First-principles data

dissociation of adsorbed (CH3)3CN to adsorbed CH3C(CH3)N and CH3 on N-terminated ε-TaN(10-11); rev-vdW-DF2; stretched C–C distance of the dissociating bond in the transition state: 2.19 Å; magnitude of the TS imaginary frequency with the slab atoms held fixed: 357 cm⁻¹; net Bader charge of the adsorbate at the transition state: -1.05 e; zero-point energy contribution to the forward activation barrier: -0.08 eV